{"compound": "NbIrIn", "space_group": "P-62m", "system": "(10-10) face, thickness t = 13.3 Å", "method": "HSE06", "work function [eV]": 4.43}
{"compound": "Sc3RhAl3Si2", "space_group": "P-62m", "system": "(10-10) surface, 17.1 Å film", "method": "vdW-DF-cx", "work function [eV]": 3.11}
{"compound": "Au2GaSb", "space_group": "I-42d", "system": "(110) face, thickness t = 8.0 Å", "method": "PBEsol", "remark": "doubtful: the cells may differ in a second way, such as a distortion that only some of them made, so their differences needn't come from the stated change", "work function [eV]": 4.72}
{"compound": "Fe8N", "system": "(101) film, about 8 Å thick, with Co for the outermost Fe", "method": "r²SCAN", "work function [eV]": 4.85}